Simulation summary

Pd₇Ni₃ (#12)
functional: PBEsol
magnetic moment per atom: 0.45 μ_B/atom

GaIn₃N₂Sb₂ (#6), under uniaxial strain of +2.4% in the [001] direction
functional: r2SCAN
unit-cell edge length a: 5.787 Å
lattice parameter b: 3.251 Å
unit cell dimension c: 9.181 Å
mass density: 6.595 g cm⁻³
average nearest-neighbor distance: 2.269 Å
smallest first-neighbour distance of gallium: 1.958 Å

Nb₂MnFeIr₂Al₂ (#115)
functional: PBEsol
average DOS within approximately ±0.2 eV of the Fermi level: 0.264 states/eV per atom
spin polarization near EF: 70.59 %
largest single-site spin moment (m_max): 1.196 μ_B
MAE (positive for easy axis): -0.036 meV/atom
magneto-crystalline anisotropy energy (MAE) per volume (positive values favour an easy axis): -0.415 MJ/m³
orbital moment m_orb of the most strongly magnetic element: -0.010 μ_B

PtZrSnSe₆ (#149)
functional: r2SCAN+rVV10
calculated direct band gap: 1.077 eV

InAsS (#12)
functional: LDA (VWN)
calculated band gap: 0.85 eV

Hf₂NbMo₃ (#166), +1% (0001) biaxial strain
functional: r2SCAN
average DOS within approximately ±0.2 eV of the Fermi level: 0.562 states/eV per atom
elastic strain energy: 3.512 meV/atom
average in-plane stress (tensile positive): 3.081 GPa

Cd₂ZnSe₂Te (#156)
functional: Stillinger-Weber (force field)
mean atomic volume: 27.9 Å³ per atom

C₁₄H₁₆N₂S₆ (#2), P = 4 GPa
functional: HSEsol
calculated direct band gap: 1.776 eV

CoPt₃ (#123)
functional: rSCAN
lowest ω_opt(Γ) (< 0 if imaginary): 81.06 1/cm

In₅Sb₃S (#193)
functional: r2SCAN
average DOS within approximately ±0.4 eV of the Fermi level: 0.404 states/eV per atom

AlO (aluminium(II) oxide) (#44), -3% (010) biaxial strain
functional: r2SCAN
mean atomic volume: 14.0 Å³ per atom

Ta2RhAuCo2Cd2 (P-4m2)
functional: BEEF-vdW
calculated band gap: 0.00 eV

TiNbMo₁₄ (#65)
functional: r2SCAN
unit-cell edge length a: 6.329 Å
lattice parameter b: 8.956 Å
unit cell dimension c: 8.928 Å
mass density: 9.740 g cm⁻³
average nearest-neighbor distance: 2.722 Å
smallest first-neighbour distance of titanium: 2.742 Å

FeAu (Pm-3m)
functional: PET-OMat-S (machine-learned potential)
remark: not the ground state
E_f: 0.24 eV per atom

Ta9Cu (Cmmm), at 1.5 GPa
functional: BLYP
calculated band gap: 0.00 eV

Hf₃MnPd₁₂ (#123), applied [001]–[110] shear of +3%
functional: HSE06
average DOS within approximately ±0.4 eV of the Fermi level: 0.188 states/eV per atom
spin polarization near EF: 1.64 %
elastic strain energy: 4.531 meV/atom
shear stress component: 3.072 GPa

tetragonal ZnV₂O₄, +3% (001) biaxial strain
functional: PBEsol
perpendicular strain ε⊥ along the (001) normal: -3.733 %

NiCu (#221)
functional: revTPSS
magnetic moment per atom: 0.11 μ_B/atom

FeIr₃ (#221), under uniaxial strain of +2.25% in the [110] direction
functional: OFR2
magnetic moment per atom: 0.00 μ_B/atom

Ru₃Rh₂Co₇ (#156)
functional: r2SCAN
unit-cell edge length a: 2.620 Å
unit cell dimension c: 24.66 Å
mass density: 10.44 g cm⁻³
average nearest-neighbor distance: 2.522 Å

In₂GaSe₂S (#156)
functional: GLLB-SC
harmonic mean of the directional hole effective masses: 0.384 m₀

C₅H₄N₂O₃Se₂ (#2), P = 2 GPa
functional: r2SCAN+D3(BJ)
effective mass of electrons: 1.71 m₀

Ru6In5P (Immm)
functional: r2SCAN
average DOS within approximately ±0.4 eV of the Fermi level: 0.736 states/eV per atom

In₂Ga₂Te₃S (#8)
functional: PET-OMAD-S (machine-learned potential)
remark: doubtful: the cells may differ in a second way, such as a distortion that only some of them made, so their differences needn't come from the stated change
mean atomic volume: 27.3 Å³ per atom

HfTa (#221), -2.25% biaxial strain in (001), no Poisson relaxation
functional: LDA (VWN)
average DOS within approximately ±0.2 eV of the Fermi level: 1.712 states/eV per atom
Fermi-surface average of vF: 4.653 10⁵ m/s

Ba2SrCu3In9 (Fmm2)
functional: PBEsol
E_f: -0.33 eV per atom

Pb2Sn2STe3 (P4/mmm)
functional: PET-OMAD-S (machine-learned potential)
remark: without LO-TO splitting
highest phonon wavenumber at q = 0 (without LO–TO splitting): 191 1/cm

BaRh₃Cu₂ (#191)
functional: MACE-MPA-0 (machine-learned potential)
elastic constant C44: 57.07 GPa
Poisson's ratio (Hill): 0.304
polycrystalline longitudinal elastic wave velocity vl: 4.491 km s⁻¹
S-wave velocity of the polycrystalline material: 2.384 km s⁻¹
elastic-constant Debye temperature TD: 301.8 K

FeCo₅ (#65)
functional: PBEsol
mass density: 9.219 g cm⁻³
average nearest-neighbor distance: 2.429 Å
unit-cell edge length a: 3.467 Å
lattice parameter b: 10.51 Å
unit cell dimension c: 3.466 Å
⟨d⟩ from the Co site to its 12 NNs: 2.457 Å

C₅H₁₀N₂O₇P₂ (#2)
functional: r2SCAN0
calculated direct band gap: 7.261 eV

CaY₃Al₈ (#160)
functional: rVV10
average DOS within approximately ±0.4 eV of the Fermi level: 0.543 states/eV per atom

NaBe₄As₂P (#12)
functional: PBEsol
remark: doubtful: it relaxed to a cell whose proportions differ from the given one's by over 8%
mean atomic volume: 15.1 Å³ per atom